CO2 (Pbcn) | HSE06+D3 | cell parameter a: 4.891 Å | length of lattice vector b: 6.461 Å | c lattice constant: 5.994 Å | crystallographic density Dx: 1.543 g/cc | average nearest-neighbor distance: 1.162 Å [measured: CO2 (solid, Pa-3): density 1.56 g/cm³ (solid)]
C₇H₈S (P2₁), under 4 GPa | HSE06+D3 | cell parameter a: 5.255 Å | length of lattice vector b: 4.605 Å | c lattice constant: 11.24 Å | crystallographic density Dx: 1.524 g/cc | average nearest-neighbor distance: 1.134 Å | minimum first-shell distance around H: 1.076 Å
Y₂C₃N₆ (C2/m), (001) biaxial strain, ε = +1.2% | r²SCAN | cell parameter a: 14.46 Å | length of lattice vector b: 3.820 Å | c lattice constant: 5.207 Å | crystallographic density Dx: 3.460 g/cc | average nearest-neighbor distance: 1.427 Å | minimum first-shell distance around C: 1.212 Å
C₈H₂Cl₄O₄ (C2/m), under 4.5 GPa | HSE06+D3 | cell parameter a: 7.857 Å | length of lattice vector b: 10.75 Å | c lattice constant: 5.120 Å | crystallographic density Dx: 2.334 g/cc | average nearest-neighbor distance: 1.333 Å
UPdCu4 (F-43m) | r²SCAN | cell parameter a: 6.975 Å | crystallographic density Dx: 11.72 g/cc | average nearest-neighbor distance: 2.597 Å
HfV₃Pb₂C₂ (P3m1) | r²SCAN | cell parameter a: 3.243 Å | c lattice constant: 13.37 Å | crystallographic density Dx: 10.50 g/cc | average nearest-neighbor distance: 2.318 Å
Hf₂Te (C2/m) | r²SCAN | cell parameter a: 15.24 Å | length of lattice vector b: 3.752 Å | c lattice constant: 10.10 Å | crystallographic density Dx: 11.15 g/cc | average nearest-neighbor distance: 2.931 Å | β (conventional cell): 90.53 °
Ag₂BiSbO₄ (C2) | r²SCAN (remark: doubtful: two programs disagree under PBEsol) | cell parameter a: 7.931 Å | length of lattice vector b: 7.624 Å | β (conventional cell): 125.9 ° | ⟨d⟩ from the Ag site to its 6 NNs: 2.775 Å